Computed values

tetragonal Sr$_{2}$ZrTiO$_{6}$(100) slab (I4/m), 5.6 Å film by PBE+U -> conduction band minimum below the vacuum level 1.14 eV
B20 manganese silicide(001) slab, 6.7 Å film by DFT-PBEsol -> average nearest-neighbor distance 2.324 Å, distance between the top and bottom atomic planes of the slab 5.265 Å, minimum atomic pair distance r$_{min}$ 2.304 Å